* NbVInC (P3̄m1), Ga dopant on an In site, dopant: Ga, 12.5%: OFR2 D(E) averaged from about 0.4 eV below to about 0.4 eV above EF 0.580 states/eV per atom